DFT results

| crystal | space group | theory | elastic tensor component C44 [GPa] | Hill-averaged Poisson ratio | longitudinal sound speed in the polycrystalline material [km s⁻¹] | vt (polycrystal) [km s⁻¹] | Debye characteristic temperature from elastic data [K] |
|---|---|---|---|---|---|---|---|
| Li2PtAl | F-43m | PBEsol | 66.18 | 0.305 | 4.487 | 2.376 | 332.4 |